Simulation summary

At the harmonic transition-state theory on optB88-vdW//rev-vdW-DF2 level, the reaction cyclo[C(CH)CCHCHCH]* → cyclo[C(CH)CCCHCH]* + H* on Si-terminated PtSi(011) (axes b < a < c) (remark: the same calculation in rev-vdW-DF2 missed its lab check on barriers) shows a log10 of the forward rate constant in s⁻¹ at 200 °C of -9.1, a log10 of the forward rate constant in s⁻¹ at 300 °C of -5.3, a log10 of the forward rate constant in s⁻¹ at 400 °C of -2.7 and a base-10 logarithm of the per-site reverse rate constant in s⁻¹ at 300 °C and unit coverages of -0.7. According to harmonic transition-state theory on rev-vdW-DF2, the reaction Al(CH3CH(CH2)CH3)2(CH2CHCH2)* → Al(CH3CH(CH2)CH3)(CH2CHCH2)* + CH3CH(CH2)CH3* on Al/Co-terminated CoAl(110) (remark: this method missed its lab check on barriers; a bond is so stretched that an adsorbate may be little more than its pieces; the program warned about an electronic state) has a log10 of the forward rate constant in s⁻¹ at 200 °C of 8.0, a log10 of the forward rate constant in s⁻¹ at 300 °C of 8.7 and a log10 of the forward rate constant in s⁻¹ at 400 °C of 9.2.